Relaxed structures from a DFT study of the reaction SiH2Cl2* → SiHCl2* + H* on Si-terminated Mo3Si(110) precovered with 14.8 F per nm²

They can include metastable forms and reference structures, such as a clean host or a free molecule. Learned potentials proposed many of the starting structures, and made any amorphous part.

A slab (F20Mo48Si24), relaxed in rev-vdW-DF2 with the first 32 atoms held:
92
Lattice="11.9807 0 0 -3.9936 11.2955 0 0 0 25" pbc="T T F"
Si 5.99 0 6
Si 9.984 1.412 6
Si 1.997 2.824 6
Si 5.99 4.236 6
Si -1.997 5.648 6
Si 1.997 7.06 6
Si 5.99 8.472 6
Si -1.997 9.884 6
Mo 0.499 0.706 6.865
Mo 3.494 0.706 6.865
Mo -0.499 3.53 6.865
Mo 8.486 3.53 6.865
Mo 4.493 6.354 6.865
Mo 7.488 6.354 6.865
Mo 0.499 9.178 6.865
Mo 3.494 9.178 6.865
Mo 7.987 0.706 7.729
Mo 5.99 2.118 7.729
Mo 3.994 3.53 7.729
Mo 1.997 4.942 7.729
Mo 0 6.354 7.729
Mo -1.997 7.766 7.729
Mo 7.987 9.178 7.729
Mo 5.99 10.589 7.729
Mo 1.498 2.118 8.594
Mo 10.483 2.118 8.594
Mo 6.489 4.942 8.594
Mo 9.485 4.942 8.594
Mo 2.496 7.766 8.594
Mo 5.491 7.766 8.594
Mo -1.498 10.589 8.594
Mo 1.498 10.589 8.594
Si 3.978 1.43 9.41
Si 7.994 2.83 9.449
Si 0.006 4.252 9.421
Si 3.97 5.65 9.43
Si 8.011 7.057 9.43
Si -0.006 8.456 9.421
Si 3.987 9.877 9.449
Si -3.978 11.277 9.41
Mo 9.444 0.66 10.278
Mo 6.53 0.752 10.278
Mo 5.445 3.47 10.393
Mo 2.525 3.592 10.372
Mo 1.464 6.308 10.399
Mo -1.464 6.4 10.399
Mo -2.525 9.115 10.372
Mo 6.536 9.238 10.393
Mo 5.99 6.354 11.024
Mo -0.031 2.113 11.07
Mo 7.908 4.911 11.125
Mo 4.072 7.796 11.124
Mo 0.031 10.594 11.07
Mo 1.997 0.705 11.176
Mo 9.963 3.55 11.173
Mo 2.018 9.156 11.173
Mo 4.452 1.898 11.962
Mo 7.546 2.051 12.028
Mo 0.466 4.713 11.968
Mo 3.522 5.068 11.986
Mo 8.459 7.639 11.986
Mo -0.466 7.995 11.968
Mo 4.434 10.657 12.029
Mo 7.528 10.81 11.962
Si 9.97 1.454 12.829
Si 2.011 11.254 12.828
Si 1.968 2.22 13.224
Si -1.97 10.488 13.226
Si 6.557 4.579 13.296
Si 5.425 8.128 13.295
Si 9.905 4.802 13.364
Si 2.075 7.907 13.366
F 1.895 3.93 13.548
F -1.896 8.778 13.547
F 4.895 4.553 13.675
F 2.571 6.335 13.702
F 9.408 6.375 13.702
F 7.086 8.154 13.676
F 3.544 2.209 13.939
F 6.843 3.048 13.946
F -0.472 5.089 13.911
F 0.471 7.622 13.912
F 5.138 9.658 13.945
F -3.546 10.499 13.939
F 10.252 1.567 14.419
F 1.729 11.141 14.419
F 1.115 1.832 14.521
F 4.973 7.246 14.55
F -1.118 10.876 14.524
F 7.006 5.46 14.553
F 9.364 4.098 14.689
F 2.616 8.611 14.691
